Relaxed structures from a DFT study of Al(iPr-amd)I2 adsorbed on Al-terminated Ni2Al3(10-11)

They can include metastable forms and reference structures, such as a clean host or a free molecule. Learned potentials proposed many of the starting structures, and made any amorphous part.

A slab (Al97C8H17I2N2Ni48), relaxed in rev-vdW-DF2 with the first 80 atoms held:
174
Lattice="14.4624 0 0 -5.5086 13.3723 0 0 0 27.5" pbc="T T F"
Al 3.022 0.398 6
Al 11.372 2.069 6
Al 5.26 3.741 6
Al -0.852 5.412 6
Al 7.498 7.084 6
Al 1.386 8.755 6
Al 9.737 10.427 6
Al 3.625 12.099 6
Al 5.679 1.039 6.108
Al 8.526 1.554 6.054
Al -0.432 2.711 6.108
Al 2.414 3.226 6.054
Al 7.918 4.382 6.108
Al 10.764 4.897 6.054
Al 1.806 6.054 6.108
Al 4.652 6.569 6.054
Al 10.156 7.725 6.108
Al -1.46 8.24 6.054
Al 4.044 9.397 6.108
Al 6.891 9.912 6.054
Al -2.068 11.068 6.108
Al 0.779 11.583 6.054
Al 6.283 12.74 6.108
Al -5.333 13.255 6.054
Ni 1.365 1.507 7.418
Ni 9.716 3.178 7.418
Ni 3.604 4.85 7.418
Ni -2.508 6.521 7.418
Ni 5.842 8.193 7.418
Ni -0.27 9.864 7.418
Ni 8.081 11.536 7.418
Ni 1.969 13.207 7.418
Ni 10.133 0.478 7.528
Ni 4.022 2.149 7.528
Ni 12.372 3.821 7.528
Ni 6.26 5.492 7.528
Ni 0.148 7.164 7.528
Ni 8.498 8.835 7.528
Ni 2.386 10.507 7.528
Ni -3.725 12.178 7.528
Al 5.819 0.945 8.839
Al -0.292 2.617 8.839
Al 8.058 4.288 8.839
Al 1.946 5.96 8.839
Al 10.296 7.631 8.839
Al 4.184 9.303 8.839
Al -1.928 10.974 8.839
Al 6.423 12.646 8.839
Al 2.973 0.43 8.892
Al 8.477 1.587 8.946
Al 11.324 2.102 8.892
Al 2.365 3.258 8.946
Al 5.212 3.773 8.892
Al 10.716 4.929 8.946
Al -0.9 5.445 8.892
Al 4.604 6.601 8.946
Al 7.45 7.116 8.892
Al -1.508 8.273 8.946
Al 1.338 8.788 8.892
Al 6.843 9.944 8.946
Al 9.689 10.459 8.892
Al 0.73 11.616 8.946
Al 3.577 12.131 8.892
Al -5.381 13.287 8.946
Ni 10.275 0.383 10.257
Ni 4.163 2.054 10.257
Ni 12.514 3.726 10.257
Ni 6.402 5.397 10.257
Ni 0.29 7.069 10.257
Ni 8.64 8.74 10.257
Ni 2.529 10.412 10.257
Ni -3.583 12.083 10.257
Ni 12.932 1.025 10.366
Ni 6.82 2.696 10.366
Ni 0.708 4.368 10.366
Ni 9.058 6.04 10.366
Ni 2.946 7.711 10.366
Ni -3.166 9.383 10.366
Ni 5.185 11.054 10.366
Ni -0.927 12.726 10.366
Al 10.839 4.848 11.645
Al -1.386 8.19 11.645
Al 6.982 9.851 11.625
Al 5.778 0.973 11.744
Al 8.606 1.485 11.708
Al -0.313 2.631 11.703
Al 2.485 3.178 11.673
Al 8.027 4.3 11.723
Al 1.925 5.974 11.703
Al 4.75 6.518 11.674
Al 10.279 7.643 11.713
Al 4.156 9.338 11.735
Al -1.95 10.999 11.723
Al 0.874 11.536 11.708
Al 3.505 12.179 11.698
Al 6.38 12.659 11.735
Al -5.249 13.184 11.674
Al 2.911 0.465 11.756
Al 11.278 2.149 11.758
Al 5.156 3.817 11.756
Al -0.934 5.468 11.798
Al 7.427 7.142 11.755
Al 1.276 8.812 11.757
Al 9.656 10.471 11.755
Ni 13.072 0.892 13.159
Ni 6.942 2.585 13.202
Ni 0.862 4.264 13.238
Ni 9.248 5.908 13.209
Ni 3.122 7.632 13.159
Ni 5.78 8.217 13.217
Ni -2.972 9.257 13.209
Ni 5.427 10.892 13.234
Ni 8.034 11.584 13.217
Ni -0.778 12.655 13.202
Ni 1.884 13.264 13.228
Ni 1.223 1.574 13.3
Ni 9.575 3.183 13.319
Ni 3.487 4.955 13.3
Ni -2.596 6.58 13.307
Ni -0.328 9.993 13.319
Al 3.7 12.047 14.317
Al 2.967 0.394 14.432
Al 11.198 1.842 14.416
Al -0.647 2.77 14.421
Al 5.243 3.793 14.432
Al 11.072 4.616 14.392
Al 1.67 6.229 14.421
Al 7.461 7.003 14.445
Al 10.031 7.809 14.443
Al -1.082 8.063 14.392
Al 1.531 9.004 14.415
Al 7.243 9.676 14.375
Al 9.797 10.493 14.445
Al 2.664 3.058 14.454
Al 7.846 4.411 14.463
Al -0.85 5.411 14.524
Al -2.122 11.124 14.463
Al 5.641 1.065 14.627
Al 4.797 6.496 14.592
Al 4.145 9.354 14.613
Al 6.36 12.663 14.613
Al -5.212 13.149 14.593
Al 8.48 1.45 14.737
Al 0.857 11.666 14.738
C 6.347 0.593 16.554
N 7.817 1.076 16.601
N 0.951 12.423 16.602
Al 2.917 12.572 16.616
H 7.481 3.771 16.924
H -1.669 11.708 16.923
I 4.434 7.97 17.047
I 7.75 12.924 17.047
H 9.449 2.114 17.276
H 0.612 10.518 17.279
H 4.411 0.835 17.455
H 5.387 2.293 17.454
C 5.435 1.205 17.601
C 8.43 1.941 17.677
C 0.384 11.527 17.678
C 7.804 3.322 17.88
C -1.132 11.581 17.88
H 8.546 3.999 18.33
H -1.476 10.638 18.331
H 6.929 3.297 18.544
H -1.442 12.4 18.543
H 5.725 1.012 18.648
H 9.129 0.271 18.912
H 2.193 11.519 18.916
C 8.616 1.244 19.027
C 1.098 11.623 19.029
H 7.662 1.076 19.543
H 0.888 12.569 19.544
H 9.247 1.865 19.68
H 0.762 10.803 19.683

A slab (Al97C8H17I2N2Ni48), relaxed in rev-vdW-DF2 with the first 80 atoms held:
174
Lattice="14.4624 0 0 -5.5086 13.3723 0 0 0 27.5" pbc="T T F"
Al 3.022 0.398 6
Al 11.372 2.069 6
Al 5.26 3.741 6
Al -0.852 5.412 6
Al 7.498 7.084 6
Al 1.386 8.755 6
Al 9.737 10.427 6
Al 3.625 12.099 6
Al 5.679 1.039 6.108
Al 8.526 1.554 6.054
Al -0.432 2.711 6.108
Al 2.414 3.226 6.054
Al 7.918 4.382 6.108
Al 10.764 4.897 6.054
Al 1.806 6.054 6.108
Al 4.652 6.569 6.054
Al 10.156 7.725 6.108
Al -1.46 8.24 6.054
Al 4.044 9.397 6.108
Al 6.891 9.912 6.054
Al -2.068 11.068 6.108
Al 0.779 11.583 6.054
Al 6.283 12.74 6.108
Al -5.333 13.255 6.054
Ni 1.365 1.507 7.418
Ni 9.716 3.178 7.418
Ni 3.604 4.85 7.418
Ni -2.508 6.521 7.418
Ni 5.842 8.193 7.418
Ni -0.27 9.864 7.418
Ni 8.081 11.536 7.418
Ni 1.969 13.207 7.418
Ni 10.133 0.478 7.528
Ni 4.022 2.149 7.528
Ni 12.372 3.821 7.528
Ni 6.26 5.492 7.528
Ni 0.148 7.164 7.528
Ni 8.498 8.835 7.528
Ni 2.386 10.507 7.528
Ni -3.725 12.178 7.528
Al 5.819 0.945 8.839
Al -0.292 2.617 8.839
Al 8.058 4.288 8.839
Al 1.946 5.96 8.839
Al 10.296 7.631 8.839
Al 4.184 9.303 8.839
Al -1.928 10.974 8.839
Al 6.423 12.646 8.839
Al 2.973 0.43 8.892
Al 8.477 1.587 8.946
Al 11.324 2.102 8.892
Al 2.365 3.258 8.946
Al 5.212 3.773 8.892
Al 10.716 4.929 8.946
Al -0.9 5.445 8.892
Al 4.604 6.601 8.946
Al 7.45 7.116 8.892
Al -1.508 8.273 8.946
Al 1.338 8.788 8.892
Al 6.843 9.944 8.946
Al 9.689 10.459 8.892
Al 0.73 11.616 8.946
Al 3.577 12.131 8.892
Al -5.381 13.287 8.946
Ni 10.275 0.383 10.257
Ni 4.163 2.054 10.257
Ni 12.514 3.726 10.257
Ni 6.402 5.397 10.257
Ni 0.29 7.069 10.257
Ni 8.64 8.74 10.257
Ni 2.529 10.412 10.257
Ni -3.583 12.083 10.257
Ni 12.932 1.025 10.366
Ni 6.82 2.696 10.366
Ni 0.708 4.368 10.366
Ni 9.058 6.04 10.366
Ni 2.946 7.711 10.366
Ni -3.166 9.383 10.366
Ni 5.185 11.054 10.366
Ni -0.927 12.726 10.366
Al 8.585 1.492 11.638
Al 4.736 6.508 11.649
Al -1.379 8.191 11.638
Al 6.965 9.867 11.641
Al 2.91 0.482 11.709
Al 5.776 0.969 11.749
Al 11.268 2.128 11.739
Al -0.316 2.647 11.725
Al 2.496 3.168 11.69
Al 8.031 4.306 11.711
Al 10.859 4.846 11.658
Al 1.942 5.946 11.695
Al 10.292 7.651 11.707
Al 1.294 8.801 11.739
Al 4.148 9.338 11.732
Al -1.97 10.997 11.738
Al 0.873 11.516 11.669
Al 6.4 12.651 11.702
Al -5.242 13.199 11.68
Al 5.168 3.803 11.794
Al -0.927 5.477 11.789
Al 7.418 7.143 11.781
Al 9.635 10.473 11.777
Al 3.542 12.16 11.789
Ni 13.071 0.932 13.136
Ni 3.107 7.615 13.147
Ni 1.262 1.569 13.232
Ni 6.983 2.566 13.214
Ni 9.642 3.232 13.24
Ni 9.232 5.947 13.177
Ni -0.323 9.904 13.199
Ni 5.369 10.926 13.231
Ni -0.752 12.589 13.162
Ni 0.889 4.226 13.283
Ni 3.502 4.888 13.284
Ni -2.601 6.586 13.297
Ni 5.779 8.256 13.27
Ni -2.961 9.266 13.251
Ni 7.993 11.632 13.301
Ni 1.852 13.245 13.334
Al 2.905 0.226 14.327
Al 8.848 1.333 14.376
Al 11.421 2.132 14.424
Al 1.696 6.149 14.413
Al 4.825 6.441 14.425
Al 9.992 7.868 14.429
Al -1.105 8.027 14.394
Al 1.455 8.83 14.424
Al 7.291 9.69 14.387
Al 6.147 12.837 14.434
Al 5.308 3.815 14.545
Al 7.907 4.394 14.453
Al 10.947 4.764 14.468
Al -0.891 5.325 14.494
Al 7.46 6.996 14.499
Al 4.045 9.381 14.523
Al 9.878 10.632 14.45
Al 3.568 11.996 14.493
Al 5.602 1.093 14.598
Al -0.418 2.658 14.579
Al 2.673 3.046 14.627
Al -1.952 11.016 14.607
Al 0.887 11.457 14.579
Al -5.26 13.241 14.617
N 5.353 1.66 16.535
C 4.854 3.119 16.472
Al 3.49 1.037 16.608
H 8.002 2.205 16.579
N 3.319 2.996 16.552
H 2.703 5.642 16.722
I -0.285 0.951 17.102
I -0.643 11.011 17.077
H 6.525 0.112 17.181
H 1.44 3.419 17.245
H 6.557 4.116 17.334
H 5.102 5.085 17.305
C 6.342 1.141 17.541
C 5.472 4.067 17.485
C 7.712 1.83 17.578
C 2.461 3.649 17.603
C 2.538 5.177 17.71
H 8.479 1.112 17.905
H 1.587 5.566 18.105
H 7.742 2.687 18.265
H 3.341 5.52 18.377
H 5.279 3.816 18.541
H 2.456 1.915 18.936
H 4.824 0.449 18.955
C 5.777 1.006 18.958
C 2.58 3.011 18.99
H 5.612 1.981 19.435
H 3.543 3.231 19.47
H 6.483 0.44 19.586
H 1.782 3.394 19.645

A slab (Al97C8H17I2N2Ni48), relaxed in rev-vdW-DF2 with the first 80 atoms held:
174
Lattice="14.4624 0 0 -5.5086 13.3723 0 0 0 27.5" pbc="T T F"
Al 3.022 0.398 6
Al 11.372 2.069 6
Al 5.26 3.741 6
Al -0.852 5.412 6
Al 7.498 7.084 6
Al 1.386 8.755 6
Al 9.737 10.427 6
Al 3.625 12.099 6
Al 5.679 1.039 6.108
Al 8.526 1.554 6.054
Al -0.432 2.711 6.108
Al 2.414 3.226 6.054
Al 7.918 4.382 6.108
Al 10.764 4.897 6.054
Al 1.806 6.054 6.108
Al 4.652 6.569 6.054
Al 10.156 7.725 6.108
Al -1.46 8.24 6.054
Al 4.044 9.397 6.108
Al 6.891 9.912 6.054
Al -2.068 11.068 6.108
Al 0.779 11.583 6.054
Al 6.283 12.74 6.108
Al -5.333 13.255 6.054
Ni 1.365 1.507 7.418
Ni 9.716 3.178 7.418
Ni 3.604 4.85 7.418
Ni -2.508 6.521 7.418
Ni 5.842 8.193 7.418
Ni -0.27 9.864 7.418
Ni 8.081 11.536 7.418
Ni 1.969 13.207 7.418
Ni 10.133 0.478 7.528
Ni 4.022 2.149 7.528
Ni 12.372 3.821 7.528
Ni 6.26 5.492 7.528
Ni 0.148 7.164 7.528
Ni 8.498 8.835 7.528
Ni 2.386 10.507 7.528
Ni -3.725 12.178 7.528
Al 5.819 0.945 8.839
Al -0.292 2.617 8.839
Al 8.058 4.288 8.839
Al 1.946 5.96 8.839
Al 10.296 7.631 8.839
Al 4.184 9.303 8.839
Al -1.928 10.974 8.839
Al 6.423 12.646 8.839
Al 2.973 0.43 8.892
Al 8.477 1.587 8.946
Al 11.324 2.102 8.892
Al 2.365 3.258 8.946
Al 5.212 3.773 8.892
Al 10.716 4.929 8.946
Al -0.9 5.445 8.892
Al 4.604 6.601 8.946
Al 7.45 7.116 8.892
Al -1.508 8.273 8.946
Al 1.338 8.788 8.892
Al 6.843 9.944 8.946
Al 9.689 10.459 8.892
Al 0.73 11.616 8.946
Al 3.577 12.131 8.892
Al -5.381 13.287 8.946
Ni 10.275 0.383 10.257
Ni 4.163 2.054 10.257
Ni 12.514 3.726 10.257
Ni 6.402 5.397 10.257
Ni 0.29 7.069 10.257
Ni 8.64 8.74 10.257
Ni 2.529 10.412 10.257
Ni -3.583 12.083 10.257
Ni 12.932 1.025 10.366
Ni 6.82 2.696 10.366
Ni 0.708 4.368 10.366
Ni 9.058 6.04 10.366
Ni 2.946 7.711 10.366
Ni -3.166 9.383 10.366
Ni 5.185 11.054 10.366
Ni -0.927 12.726 10.366
Al 4.722 6.498 11.64
Al 6.979 9.853 11.648
Al -5.241 13.217 11.64
Al 5.836 0.934 11.654
Al 8.636 1.488 11.682
Al -0.305 2.623 11.708
Al 2.508 3.163 11.697
Al 8.049 4.311 11.704
Al 10.842 4.843 11.654
Al 1.936 5.969 11.708
Al 10.265 7.652 11.733
Al -1.38 8.189 11.654
Al 4.153 9.325 11.723
Al -1.952 10.974 11.704
Al 0.881 11.507 11.682
Al 6.39 12.666 11.723
Al 2.947 0.463 11.832
Al 11.292 2.139 11.771
Al 5.172 3.785 11.832
Al -0.941 5.472 11.78
Al 7.41 7.133 11.785
Al 1.291 8.803 11.771
Al 9.658 10.489 11.785
Al 3.543 12.153 11.751
Ni 6.989 2.617 13.119
Ni -0.789 12.599 13.118
Ni 13.082 0.895 13.185
Ni 0.842 4.278 13.172
Ni 9.231 5.917 13.228
Ni 3.124 7.622 13.185
Ni -2.987 9.269 13.228
Ni 5.368 10.931 13.181
Ni 1.925 13.237 13.241
Ni 1.296 1.586 13.302
Ni 9.607 3.213 13.295
Ni 3.504 4.883 13.302
Ni -2.594 6.579 13.295
Ni 5.763 8.243 13.283
Ni -0.343 9.952 13.295
Ni 8.004 11.59 13.283
Al 5.673 1.044 14.268
Al -0.547 2.748 14.443
Al 11.039 4.676 14.423
Al 1.728 6.145 14.443
Al 4.923 6.356 14.379
Al -1.151 8.071 14.423
Al 7.143 9.743 14.442
Al 3.627 12.097 14.44
Al -5.033 13.085 14.379
Al 11.305 1.977 14.465
Al 7.781 4.419 14.451
Al -0.841 5.405 14.498
Al 7.518 7.076 14.505
Al 10.098 7.764 14.496
Al 1.446 8.853 14.464
Al 4.017 9.446 14.501
Al 9.751 10.412 14.506
Al -2.154 11.181 14.451
Al 6.227 12.746 14.501
Al 8.594 1.462 14.618
Al 2.458 3.196 14.61
Al 0.89 11.556 14.618
Al 3.04 0.503 14.727
Al 5.169 3.683 14.728
Al 5.163 1.384 16.645
C 3.096 2.768 16.56
H 0.553 0.618 16.731
N 3.211 1.235 16.677
N 4.558 3.246 16.678
H 4.113 5.937 16.733
I 7.988 1.928 17.307
H 1.085 3.058 17.276
H 2.061 4.517 17.275
I 0.228 11.939 17.307
H 6.093 4.361 17.432
H -2.744 12.762 17.432
C 2.094 3.439 17.488
C 2.504 0.422 17.728
C 0.971 0.493 17.744
C 5.04 4.208 17.729
C 4.39 5.599 17.747
H 5.103 6.33 18.156
H -4.942 12.927 18.155
H 0.59 1.318 18.361
H 3.483 5.637 18.365
H 2.283 3.313 18.567
C 3.042 0.621 19.148
C 5.062 3.634 19.149
H 4.139 0.532 19.187
H 5.562 2.653 19.186
H 2.757 1.594 19.57
H 4.054 3.527 19.57
H 5.627 4.312 19.808
H -2.879 13.213 19.807

A slab (Al97C8H17I2N2Ni48), relaxed in rev-vdW-DF2 with the first 80 atoms held:
174
Lattice="14.4624 0 0 -5.5086 13.3723 0 0 0 27.5" pbc="T T F"
Al 3.022 0.398 6
Al 11.372 2.069 6
Al 5.26 3.741 6
Al -0.852 5.412 6
Al 7.498 7.084 6
Al 1.386 8.755 6
Al 9.737 10.427 6
Al 3.625 12.099 6
Al 5.679 1.039 6.107
Al 8.526 1.554 6.054
Al -0.432 2.711 6.107
Al 2.414 3.226 6.054
Al 7.918 4.382 6.107
Al 10.764 4.897 6.054
Al 1.806 6.054 6.107
Al 4.652 6.569 6.054
Al 10.156 7.725 6.107
Al -1.46 8.24 6.054
Al 4.044 9.397 6.107
Al 6.891 9.912 6.054
Al -2.068 11.068 6.107
Al 0.779 11.583 6.054
Al 6.283 12.74 6.107
Al -5.333 13.255 6.054
Ni 1.365 1.507 7.418
Ni 9.716 3.178 7.418
Ni 3.604 4.85 7.418
Ni -2.508 6.521 7.418
Ni 5.842 8.193 7.418
Ni -0.27 9.864 7.418
Ni 8.081 11.536 7.418
Ni 1.969 13.207 7.418
Ni 10.133 0.478 7.528
Ni 4.022 2.149 7.528
Ni 12.372 3.821 7.528
Ni 6.26 5.492 7.528
Ni 0.148 7.164 7.528
Ni 8.498 8.835 7.528
Ni 2.386 10.507 7.528
Ni -3.725 12.178 7.528
Al 5.819 0.945 8.839
Al -0.292 2.617 8.839
Al 8.058 4.288 8.839
Al 1.946 5.96 8.839
Al 10.296 7.631 8.839
Al 4.184 9.303 8.839
Al -1.928 10.974 8.839
Al 6.423 12.646 8.839
Al 2.973 0.43 8.892
Al 8.477 1.587 8.946
Al 11.324 2.102 8.892
Al 2.365 3.258 8.946
Al 5.212 3.773 8.892
Al 10.716 4.929 8.946
Al -0.9 5.445 8.892
Al 4.604 6.601 8.946
Al 7.45 7.116 8.892
Al -1.508 8.273 8.946
Al 1.338 8.788 8.892
Al 6.843 9.944 8.946
Al 9.689 10.459 8.892
Al 0.73 11.616 8.946
Al 3.577 12.131 8.892
Al -5.381 13.287 8.946
Ni 10.275 0.383 10.257
Ni 4.163 2.054 10.257
Ni 12.514 3.726 10.257
Ni 6.402 5.397 10.257
Ni 0.29 7.069 10.257
Ni 8.64 8.74 10.257
Ni 2.529 10.412 10.257
Ni -3.583 12.083 10.257
Ni 12.932 1.025 10.366
Ni 6.82 2.696 10.366
Ni 0.708 4.368 10.366
Ni 9.058 6.04 10.366
Ni 2.946 7.711 10.366
Ni -3.166 9.383 10.366
Ni 5.185 11.054 10.366
Ni -0.927 12.726 10.366
Al 8.592 1.496 11.637
Al 10.84 4.85 11.643
Al 6.979 9.866 11.641
Al 0.864 11.537 11.63
Al 11.276 2.14 11.744
Al -0.318 2.627 11.7
Al 2.506 3.159 11.674
Al 8.024 4.3 11.718
Al 1.928 5.979 11.709
Al 4.729 6.501 11.651
Al 10.275 7.646 11.706
Al -1.374 8.189 11.651
Al 4.173 9.324 11.721
Al -1.948 10.998 11.721
Al 6.389 12.665 11.732
Al -5.238 13.197 11.668
Al 2.931 0.447 11.79
Al 5.765 0.975 11.769
Al 5.184 3.792 11.834
Al -0.954 5.479 11.763
Al 7.411 7.144 11.782
Al 1.307 8.815 11.775
Al 9.649 10.48 11.757
Al 3.551 12.14 11.764
Ni 0.839 4.279 13.136
Ni 13.091 0.909 13.155
Ni 9.633 3.251 13.245
Ni 9.225 5.922 13.207
Ni 3.119 7.606 13.188
Ni -2.99 9.283 13.19
Ni 8.031 11.614 13.235
Ni -0.709 12.604 13.234
Ni 1.943 13.234 13.233
Ni 1.265 1.568 13.275
Ni 6.961 2.536 13.272
Ni 3.503 4.88 13.276
Ni -2.61 6.594 13.283
Ni 5.759 8.248 13.292
Ni -0.345 9.908 13.267
Ni 5.412 10.932 13.254
Al 8.832 1.38 14.385
Al 11.389 2.058 14.427
Al 11.03 4.719 14.428
Al 4.873 6.383 14.435
Al 10.029 7.829 14.441
Al 7.249 9.71 14.394
Al 1.133 11.349 14.382
Al 3.079 0.482 14.486
Al -0.501 2.755 14.466
Al 7.84 4.402 14.471
Al -0.834 5.425 14.47
Al 1.774 6.07 14.485
Al 7.478 7.03 14.501
Al -1.235 8.09 14.451
Al 1.381 8.697 14.487
Al 3.959 9.454 14.472
Al 9.804 10.517 14.451
Al -2.095 11.134 14.483
Al 3.723 12.119 14.462
Al 2.453 3.172 14.568
Al 5.219 3.705 14.627
Al 6.345 12.76 14.591
Al -5.157 13.173 14.585
Al 5.862 0.851 14.697
Al 4.219 2.144 16.47
H 7.586 2.194 16.541
N 5.956 0.935 16.723
I 7.771 13.026 17.045
H 2.955 13.177 17.058
I 1.917 3.562 17.31
C 7.172 1.559 17.352
H -2.901 11.624 17.362
C 5.176 0.118 17.566
H -0.447 11.365 17.606
N 3.981 0.634 17.711
C 8.268 0.589 17.804
H 1.192 12.001 17.826
H 9.206 1.148 17.946
H 1.965 0.623 18.031
C 0.143 12.168 18.081
H 6.074 3.263 18.173
C -2.939 11.984 18.402
C 2.834 0.115 18.481
C 6.786 2.489 18.504
H 8.02 0.114 18.765
H -3.958 11.796 18.771
H 7.682 3.001 18.888
H -2.248 11.392 19.018
H 0.009 12.072 19.169
H 6.337 1.925 19.337
C 2.963 0.603 19.927
H 3.082 1.695 19.965
H 3.828 0.137 20.424
H 2.058 0.333 20.491
